DFT results

At the DD-r2SCANH level, BaSr₂O₃ [#71] shows a computed direct band gap of 4.662 eV.